Simulation summary

B2GP-PLYP-D3(BJ)//ωB97X-D3(BJ) gives SiClBr⁺ formation from gas-phase SiOClBr (e⁻ + SiOClBr → SiClBr⁺ + O + 2e⁻) (remark: not checked against measurements) a 0 K thermochemical threshold energy of 14.78 eV.

CCSD(T)//ωB97X-D3(BJ) gives the electron-induced dipolar dissociation of gaseous SOBr into Br⁻ and SO⁺ (remark: not checked against measurements) a 0 K thermochemical threshold energy of 8.71 eV.

B2GP-PLYP-D3(BJ)//ωB97X-D3(BJ) gives the gas-phase ion-pair formation e⁻ + SiCpH3 → SiH3⁺ + Cp⁻ + e⁻ (remark: not checked against measurements) a 0 K thermochemical threshold energy of 9.18 eV.

B2GP-PLYP-D3(BJ)//ωB97X-D3(BJ) gives the gas-phase dissociative electron attachment e⁻ + RuF(OH) → RuF + OH⁻ (remark: not checked against measurements) a 0 K thermochemical threshold energy of 2.38 eV.

PBE0-D3(BJ)//ωB97X-D3(BJ) gives the gas-phase dissociative electron attachment e⁻ + Y(MeCp)3 → Y(MeCp)2 + MeCp⁻ (remark: not checked against measurements) a 0 K thermochemical threshold energy of 2.33 eV.

PBE0-D3(BJ)//ωB97X-D3(BJ) gives the gas-phase dissociative electron attachment e⁻ + Nb(NtBu)(NEt2) → Nb(NEt2) + NtBu⁻ (remark: not checked against measurements; a ground state's spin is unsure) a 0 K thermochemical threshold energy of 4.72 eV.

PBE0-D3(BJ)//ωB97X-D3(BJ) predicts that the gas-phase dissociative ionization e⁻ + InHMe2 → InHMe⁺ + CH3 + 2 e⁻ (remark: not checked against measurements) has a 0 K thermochemical threshold energy of 8.85 eV.

r2SCAN-D4//ωB97X-D3(BJ) predicts that the gas-phase dissociative electron attachment e⁻ + GeMe2Br → GeMeBr + CH3⁻ (remark: not checked against measurements) has a 0 K thermochemical threshold energy of 1.83 eV.

PBE0-D3(BJ)//ωB97X-D3(BJ) gives electron ionization of gaseous Cr(CO)5 with neutral loss of Cr(CO)4 to leave CO⁺ and 2 free electrons a 0 K thermochemical threshold energy of 15.76 eV.

PBE0-D3(BJ)//ωB97X-D3(BJ) predicts that SnF3⁺ formation from gas-phase SnF3Br (e⁻ + SnF3Br → SnF3⁺ + Br + 2e⁻) (remark: not checked against measurements) has a 0 K thermochemical threshold energy of 13.17 eV.

ωB97M-V//ωB97X-D3(BJ) predicts that the gas-phase dissociative electron attachment e⁻ + TiCp(OH) → Ti(OH) + Cp⁻ (remark: not checked against measurements; a ground state's spin is unsure) has a 0 K thermochemical threshold energy of 2.75 eV.

r2SCAN-D4//ωB97X-D3(BJ) gives the gas-phase ion-pair formation e⁻ + ZrCl3(Me-amd) → ZrCl2(Me-amd)⁺ + Cl⁻ + e⁻ (Me-amd: N,N'-dimethylacetamidinato) (remark: not checked against measurements) a 0 K thermochemical threshold energy of 7.03 eV.

PBE0-D3(BJ)//ωB97X-D3(BJ) gives the gas-phase dissociative electron attachment e⁻ + AlMe(NiPr2) → Al(NiPr2) + CH3⁻ (remark: not checked against measurements) a 0 K thermochemical threshold energy of 1.77 eV.

r2SCAN-D4//ωB97X-D3(BJ) predicts that the gas-phase dissociative ionization e⁻ + IrMe2 → IrMe + CH3⁺ + 2 e⁻ (remark: not checked against measurements) has a 0 K thermochemical threshold energy of 12.76 eV.

ωB97M-V//ωB97X-D3(BJ) gives the gas-phase dissociative ionization e⁻ + NiPr2 → NiPr + iPr⁺ + 2 e⁻ (parent molecule: diisopropylaminyl radical) (remark: not checked against measurements) a 0 K thermochemical threshold energy of 10.31 eV.

r2SCAN-D4//ωB97X-D3(BJ) gives the gas-phase ion-pair formation e⁻ + CF2I2 → CFI2⁺ + F⁻ + e⁻ (remark: not checked against measurements) a 0 K thermochemical threshold energy of 8.99 eV.

r2SCAN-D4//ωB97X-D3(BJ) predicts that the gas-phase dissociative ionization e⁻ + Ni(EtCp)F → Ni(EtCp)⁺ + F + 2 e⁻ (remark: not checked against measurements; a ground state's spin is unsure) has a 0 K thermochemical threshold energy of 11.93 eV.

ωB97M-V//ωB97X-D3(BJ) predicts that the dissociation of an isolated ZrF2Cl molecule into ZrFCl and F⁻ upon capture of a free electron (remark: not checked against measurements) has a 0 K thermochemical threshold energy of 3.57 eV.

B2GP-PLYP-D3(BJ)//ωB97X-D3(BJ) predicts that the gas-phase dissociative ionization e⁻ + SiMe(NC4H8) → SiMe + NC4H8⁺ (rearranged) + 2 e⁻ (ligand: pyrrolidino) (remark: not checked against measurements) has a 0 K thermochemical threshold energy of 9.18 eV.

ωB97M-V//ωB97X-D3(BJ) predicts that the electron-induced dipolar dissociation of gaseous CrO2Cl2 into O⁻ and CrOCl2⁺ (remark: not checked against measurements; unsure, as CCSD(T) disagrees; the double hybrid and the other functionals disagree) has a 0 K thermochemical threshold energy of 12.60 eV.

B2GP-PLYP-D3(BJ)//ωB97X-D3(BJ) predicts that the gas-phase dissociative ionization e⁻ + SeOF3 → SeF3⁺ + O + 2 e⁻ (remark: not checked against measurements) has a 0 K thermochemical threshold energy of 11.37 eV.

CCSD(T)//ωB97X-D3(BJ) predicts that the gas-phase dissociative ionization e⁻ + ZnMe2(PH3) → ZnMe2⁺ + PH3 + 2 e⁻ (remark: not checked against measurements) has a 0 K thermochemical threshold energy of 9.07 eV.

r2SCAN-D4//ωB97X-D3(BJ) predicts that the gas-phase dissociative ionization e⁻ + LaMe3 → LaMe2 + CH3⁺ + 2 e⁻ (remark: not checked against measurements) has a 0 K thermochemical threshold energy of 12.65 eV.

ωB97M-V//ωB97X-D3(BJ) predicts that the gas-phase dissociative ionization e⁻ + PH2(vinyl) → PH(vinyl) + H⁺ + 2 e⁻ (remark: not checked against measurements) has a 0 K thermochemical threshold energy of 16.70 eV.